DFT results

crystal; symmetry; system; functional; remark; isotropic ¹³C hyperfine coupling constant [MHz]; ¹³C anisotropic hyperfine parameter b (A∥ = a + 2b) [MHz]
C; Fd3̄m, No. 227; substitutional Li, charge -1, spin 1, about Cs symmetry, nucleus: C with 4 C at 1.49 to 1.55 Å, 1.49 Å from the atom with the most spin, mean of 2 alike; r2SCAN on HSE06 geometries; in a test radical the isotropic part was over 25% off the all-electron value; -7.05; 1.01